Computed values

At the PET-OMat-S (machine-learned potential) level, CdSnPAs (No. 160) shows a ΔEf of -0.02 eV/atom.
At the PBEsol level, Pt incorporated on the Ag sublattice in Y₂CoAgSb₂ (No. 160) (Pt doping level: 25%) shows a computed maximum gap around the Fermi energy of 0.480 eV and a computed E_LUMO − E_HOMO of 0.000 eV.
At the LDA level, ThCu₂(101̄1) surface (No. 191) (10.1 Å thick film) (remark: doubtful: it includes the strain energy of another functional's geometry) shows a surface formation energy of 1.43 J/m^2.
According to MACE-MPA-0 (machine-learned potential), CdInGaSe₄ (No. 16) has a B0 of 32 GPa.